First-principles data

| Crystal | Symmetry | System | Method | Density of states within about 0.2 eV of the Fermi energy [states/eV per atom] | Spin polarisation in the vicinity of the Fermi level [%] | Highest spin magnetic moment among all atomic sites [Bohr magnetons] |
|---|---|---|---|---|---|---|
| AgCo4W3 | P3m1 | with the lattice vectors of Ti3Co4Ag | DFT-PBEsol | 1.024 | -34.06 | 1.673 |
| GaZnCo2Pt2Hf2 | P-4m2 | uniaxially strained by +2.25% along [110] | TM | 0.302 | 61.72 | 1.364 |